Simulation summary

Within LAK, MoBaSe3 in P6_3/mmc, #194 (remark: doubtful: it includes the strain energy of another functional's geometry) is found to have an energy of formation of -1.17 eV/atom.
ZnGa2S4 in Fd-3m was studied in SCAN, where its mean electron mass equals 0.41 m_e.